{"compound": "Sr2MnSn2O8", "space_group": "C2/m", "method": "r2SCAN+U", "mean atomic spin moment of manganese including its induced spin density [Bohr magnetons]": 3}
{"compound": "TiPt6Zn5", "space_group": "C2/m", "method": "r2SCAN", "color coordinate L*": 80, "a*": -2, "CIE b*": 1, "C*ab": 2}
{"compound": "La3Ni4P4", "space_group": "Immm", "method": "r2SCAN", "⟨ε2^inter⟩ (800–2500 nm)": 27}
{"compound": "LaY2InN", "space_group": "P4/mmm", "method": "r2SCAN", "remark": "metallic, and in good metals electrons carry most of the heat", "K/G": 1.45, "longitudinal sound velocity [km s⁻¹]": 5.08, "shear sound velocity [km s⁻¹]": 3.05, "mean sound speed [km s⁻¹]": 3.37, "ΘD [K]": 348, "glass limit of κ_lat [W/(m·K)]": 0.75}
{"compound": "K6TlF12", "space_group": "R-3", "method": "r2SCAN", "nearest-neighbour spacing d(F–F) [angstrom]": 1.98, "NN Tl–F separation [angstrom]": 2.18, "NN K–F separation [angstrom]": 2.59}
{"compound": "LiTlTcCl6", "space_group": "P-31c", "method": "r2SCAN+rVV10", "DOS-weighted average of E − E_VBM over occupied Cl 3p states [eV]": -2.33}
{"compound": "CaPd4Zn2In", "space_group": "R-3m", "method": "r2SCAN", "ε2 at 0.5 eV excluding the intraband (Drude) term": 52, "ε2 at 0.75 eV excluding the intraband (Drude) term": 20, "ε2 at 1 eV excluding the intraband (Drude) term": 15, "ε2 at 1.25 eV excluding the intraband (Drude) term": 14, "ε2 at 1.5 eV excluding the intraband (Drude) term": 9.6, "ε2 at 2 eV excluding the intraband (Drude) term": 7.8}
{"compound": "MnNi6Sn", "space_group": "P-6m2", "method": "r2SCAN", "calculated SOC-corrected band gap [eV]": 0.00}
{"compound": "Hg(NO3)(OH)", "space_group": "P21/c", "method": "r2SCAN+rVV10", "size of the H NMR quadrupolar coupling CQ [MHz]": 0.214, "highest nuclear quadrupole resonance frequency of hydrogen [MHz]": 0.165}
{"compound": "CaLa4Sn15", "space_group": "P4/mmm", "method": "r2SCAN", "reflectivity at 450 nm [%]": 68, "reflectivity at 550 nm [%]": 73, "reflectivity at 633 nm [%]": 74, "reflectivity at 650 nm [%]": 75}
{"compound": "Ba6RhZn2", "space_group": "P21/c", "method": "r2SCAN", "magnetic moment per atom [Bohr magnetons per atom]": 0.04}
{"compound": "Ti9Zn2Al", "space_group": "P4/mmm", "method": "r2SCAN", "DOS at the Fermi level [per eV per atom]": 0.98}
{"compound": "cubic RbBH4", "space_group": "F-43m", "method": "r2SCAN", "V/N [Å³ per atom]": 13.9}
{"compound": "CsRbVS3", "space_group": "C2/m", "method": "r2SCAN+rVV10", "size of the Rb NMR quadrupolar coupling CQ [MHz]": 7.40, "highest nuclear quadrupole resonance frequency of rubidium [MHz]": 4.12, "V-site Vzz [×10²¹ V/m²]": 5.57, "ηQ(V)": 0.62, "size of the V NMR quadrupolar coupling CQ [MHz]": 7.00, "highest nuclear quadrupole resonance frequency of vanadium [MHz]": 1.44}
{"compound": "CuFeAlSe4", "space_group": "P4122", "method": "r2SCAN", "NN Cu–Se separation [angstrom]": 2.37, "NN Fe–Se separation [angstrom]": 2.46, "NN Al–Se separation [angstrom]": 2.53}
{"compound": "Rb3HoY2Te6", "space_group": "C2/m", "method": "r2SCAN+rVV10", "ΔHf [eV/atom]": -1.65}
{"compound": "BaSrCa2Rh", "space_group": "P4/mmm", "method": "r2SCAN", "V/N [Å³ per atom]": 39.8}
{"compound": "MnCo4", "space_group": "I4/m", "method": "r2SCAN", "size of the Co NMR quadrupolar coupling CQ [MHz]": 24.8, "highest nuclear quadrupole resonance frequency of cobalt [MHz]": 5.05}
{"compound": "ZrTaC", "space_group": "Pmmn", "method": "r2SCAN", "ΔHf [eV/atom]": -0.61}
{"compound": "Rb3NaOs2O8", "space_group": "P-3m1", "method": "r2SCAN", "ΔHf [eV/atom]": -1.50}
{"compound": "VRuAu", "space_group": "P4/nmm", "method": "r2SCAN", "ε2 at 3 eV excluding the intraband (Drude) term": 24, "ε2 at 5 eV excluding the intraband (Drude) term": 8.3}
{"compound": "YIrAl4Ge2", "space_group": "R-3m", "method": "r2SCAN", "bulk modulus K [GPa]": 99}
{"compound": "La3MgIn2", "space_group": "P4/mmm", "method": "r2SCAN", "V/N [Å³ per atom]": 31.3}
{"compound": "Mg5Ag6Ga", "space_group": "Immm", "method": "r2SCAN", "V/N [Å³ per atom]": 17.7}
{"compound": "CaCu2Zn", "space_group": "P63/mmc", "method": "r2SCAN", "N_3d(EF) of Ca in states/(eV·Ca atom)": 0.37, "N_3d(EF) of Cu in states/(eV·Cu atom)": 0.073, "N_3d(EF) of Zn in states/(eV·Zn atom)": 0.009}
{"compound": "Ti5NiPd4", "space_group": "P4/mmm", "method": "r2SCAN", "reflectivity at 450 nm [%]": 46, "reflectivity at 550 nm [%]": 48, "reflectivity at 633 nm [%]": 54, "reflectivity at 650 nm [%]": 55}
{"compound": "Sr2Au3In4Ga", "space_group": "P-4m2", "method": "r2SCAN", "color coordinate L*": 85, "a*": 0.00, "CIE b*": 14, "C*ab": 14}
{"compound": "Ti7In5", "space_group": "C2/m", "method": "r2SCAN", "DOS at the Fermi level [per eV per atom]": 0.71}
{"compound": "CsDyMnCl6", "space_group": "P312", "method": "r2SCAN+U+rVV10", "density of states effective mass for electrons [mₑ]": 7.5, "CB effective density of states at 300 K [cm^-3]": 5.1e+20, "gap to the next-higher conduction band in the same spin channel [eV]": 0.01, "energy distance to the bottom of the conduction band of opposite spin [eV]": 0.06, "effective hole mass [mₑ]": 12, "valence band DOS mass [mₑ]": 9.6}
{"compound": "GaI2", "space_group": "C2/m", "method": "HSE06", "calculated smallest direct band-gap energy Eg,dir [eV]": 2.49, "calculated SOC-corrected band gap [eV]": 2.23, "calculated lowest direct energy gap with spin–orbit effects [eV]": 2.36}
{"compound": "Ba3ZnIn", "space_group": "Cmcm", "method": "r2SCAN+rVV10", "ρλ product along the least favorable axis [×10⁻¹⁶ Ω m²]": 121}
{"compound": "Ba2PtSe", "space_group": "P4/mmm", "method": "r2SCAN+rVV10", "average electron effective mass [mₑ]": 0.34}